Simulation summary

Within GW (G0W0 from HSE06), monoclinic Ag2HgGeTeSe3 in Cm, #8 is found to have a quasi-particle pole strength at the valence band top of 0.72 and a Z factor at the conduction band edge of 0.74. Within DFT-r2SCAN, tetragonal La2TiZnAs2O2 in P-4m2, #115 is found to have an average QTAIM charge of La of 1.99 e, an average QTAIM charge of Ti of 1.29 e, an average QTAIM charge of Zn of 0.23 e, an average QTAIM charge of As of -1.40 e and an average QTAIM charge of O of -1.35 e.